## H/Si(100)-(2×1) with one H at each end of every dimer, reaction Si-H* + ZrI4 → Si-ZrI3* + HI (ligand exchange on a hydrogen-ended surface), simulation cell of area 1.18 nm²
r2SCAN+rVV10 results
TS bond length of the new H-I bond: 1.84 angstrom
TS bond length of the new Zr-Si bond: 2.80 angstrom
saddle-point distance R(Si···H) of the bond broken in the reaction: 1.91 angstrom
saddle-point distance R(Zr···I) of the bond broken in the reaction: 3.94 angstrom